First-principles data

| formula | space group | system | theory | remark | result |
|---|---|---|---|---|---|
| ordered BaZn₃.₅Cd₀.₅ | P-4m2, #115 | - | WC | - | density of states N(E) averaged over approximately EF ± 0.2 eV 0.707 states/eV per atom |
| TaNb₅C₃S₆ | Cm, #8 | - | r2SCAN+D3(BJ) | - | density of states N(E) averaged over approximately EF ± 0.4 eV 0.271 states/eV per atom; GH 50.30 GPa; E_Hill 123.8 GPa; Poisson's ratio from the Hill-averaged bulk and shear moduli 0.231 |
| KBa₂PtO₆ | P4/mmm, #123 | - | SevenNet-0 (machine-learned potential) | - | bulk modulus 74 GPa |
| TiIr₄Cu | F-43m, #216 | - | r2SCAN-L | - | density of states N(E) averaged over approximately EF ± 0.2 eV 1.211 states/eV per atom |
| Ga₂Al₂B₃Sb₇ | R3m, #160 | - | DFT (r2SCAN) | - | mean atomic volume 24 Å³/atom |
| CaLaAlSn | Amm2 | on the lattice of CaLaGaSn | hybrid DFT (HSE06) | - | bulk modulus 54 GPa |
| ordered In₀.₆Ga₀.₄P₀.₂Sb₀.₈ | Imm2, #44 | - | PET-MAD-S 1.6 (machine-learned potential) | - | bulk modulus 49 GPa |
| C₂H₈CdN₂O₄Te₂ | P2₁/c, #14 | at p = 8 GPa | N12 | - | reciprocal of the direction-averaged inverse hole effective mass 1.529 mₑ |
| CaTl2Po4 | I4/mmm | - | PET-MAD-S 1.6 (machine-learned potential) | - | E_form -0.5 eV per atom |
| NbP₂ | C2/m, #12 | biaxial ε∥ = +3%, (001) plane | PET-MAD-S 1.6+D3(BJ) (machine-learned potential) | - | mean atomic volume 16 Å³/atom |
| LiNbRuGe | F-43m, #216 | lattice parameters set to LiNbRuSi values | hybrid DFT (HSE06) | - | theoretical E_gap 1.0 eV |
| LiAu₂ | Fd-3m, #227 | - | DFT (PBEsol) | doubtful | mean atomic volume 19 Å³/atom |
| ScSe₄ | P4/mcc, #124 | - | rSCAN | - | density of states N(E) averaged over approximately EF ± 0.2 eV 0.318 states/eV per atom |
| Li₂ScRuO₆ | Fm-3m, #225 | - | PBEsol+DMFT | - | largest long-lived d-shell local moment in the paramagnetic state 0.286 Bohr magnetons; max. d-shell μ_inst 1.721 Bohr magnetons; quasiparticle mass renormalisation 1.168 |
| CaLaGaPb | Amm2, #38 | - | PET-OMat-S (machine-learned potential) | without LO-TO splitting | ω_max(Γ) 159 cm^-1 |
| CoAuAgIn | I-4m2, #119 | - | DFT (PBEsol) | - | E_form 0.1 eV per atom |
| CuAl2O4 | Fd-3m | -0.5% uniaxial strain along [001] | MVS | - | density of states N(E) averaged over approximately EF ± 0.4 eV 0.415 states/eV per atom; electron spin polarization in an energy window around EF -99.56 %; maximum atom-resolved spin moment 0.672 Bohr magnetons |
| K₂InBiI₆ | R3, #146 | - | revM06 | - | theoretical E_gap 3.3 eV |
| Ba₄Au₂BiP | Pmmm, #47 | - | HLE17 | - | electron effective mass 0.21 mₑ |
| ordered Zn₀.₈Hg₀.₂Se₀.₂Te₀.₈ | P1, #1 | biaxial ε∥ = +2.4%, (001) plane | hybrid DFT (HSE06) | - | mean atomic volume 30 Å³/atom |
| Gd3InO | Pm-3m | - | hybrid DFT (HSE06) | - | theoretical E_gap 0.0 eV |
| MnFeGe2 | P4/mmm | P4/mmm order with 33% unlike pairs | DFT (PBEsol) | - | mean atomic volume 12 Å³/atom |
| ordered Rb₁.₅KLi₀.₅Sb | R-3m, #166 | - | hybrid DFT (HSE06) | - | mean atomic volume 40 Å³/atom |
| Pd7Ge2Si2 | P3m1 | - | SevenNet-l3i5 (machine-learned potential) | doubtful: it relaxed to a cell whose proportions differ from the given one's by over 8% | E_form -0.5 eV per atom |